Calculated properties

Crystal; Space group; Functional; Remark; Magnetic moment [μB per atom]
CuO; P63mc; PBE+D4; doubtful; 0.1
Ba2VTaO6 (barium vanadium tantalum oxide); P4/mmm, tetragonal; DFT-PBEsol; -; 0.2
neodymium tantalate; P2/c, monoclinic; DFT-PBEsol; -; 0.5
intermetallic MnFe2Pd4Ni5; Pmm2, orthorhombic; PW91; -; 1.2